DFT results

CrP2O7 in P21, No. 4, start: HSE06 / spin-polarised G₀W₀@HSE06 (with r2SCAN+U's spin-orbit coupling added) / SOC-corrected G₀W₀ bandgap (HSE06 starting point): 2.87 eV / conduction band edge spin splitting (HSE06+G0W0 with SOC): 1.52 eV / energy of the lowest unoccupied d state above the CBM (G0W0 on HSE06, with SOC): 0.00 eV
La2MgNi9 in R3m, (02-21) surface / r2SCAN meta-GGA / surface energy γ: 1.6 J m⁻²